Calculated properties

1. Y$_2$GeSiO$_7$ (space group C2/m), uniaxial [100] strain of -1%: optB88-vdW calculated minimum vertical band gap 4.501 eV
2. MoS2, sheet, -1.6% uniaxial strain in its plane, at right angles to a shortest lattice vector: PW91 calculated E$_g$ 1.75 eV
3. TlAgSe (space group P4/mmm), P = 15 GPa: PBE+SOC density of electronic states g(E) within roughly 0.2 eV on either side of the Fermi level 0.354 states/eV per atom
4. YZrFe4 (space group F-43m): DFT (LDA) calculated E$_g$ 0.00 eV
5. SnSiO$_4$ (space group Cmmm), uniaxial [001] strain of +1%: PET-OMat-S (machine-learned potential) strain energy 1.062 meV per atom, uniaxial tensile stress (negative in compression) 3.300 GPa
6. In$_3$Al$_3$N$_2$As$_4$ (space group P3m1): DFT (PBEsol) E$_{form}$ -0.14 eV per atom
7. CuZn5O6 (space group Cm): hybrid DFT (HSE06) net magnetization 0.08 Bohr magnetons per atom
8. MgS (space group P63mc), +2% biaxial strain in the (0001) plane: DFT (PBEsol) static dielectric constant κ 6.9; vs observed: unstrained MgS (rock salt, Fm-3m): static permittivity = 11